DFT results

Y2O2BrI (space group P4mm), Se_Br, on 1 of 4 sublattice sites by LDA (remark: doubtful: differences from other cells or methods may come from unequal k-meshes, smearings or other settings) => maximum site-projected spin moment 0.413 μB
TiNbCo4Al2 (space group P4/mmm) by AM05 => net magnetization 0.33 μ_B/atom
SrMgZnGa2 (space group I-4m2), (1 0 0) surface plane, thickness t = 8.7 Å by r2SCAN+D3(BJ)-ATM => surface energy σ 1.09 J/m^2
Hg7ZnTe8 (space group Amm2), Au_Hg (site 2 of 4), on 1 of 14 sublattice sites by HSE06 => theoretical energy separation between the highest filled and lowest empty states 0.000 eV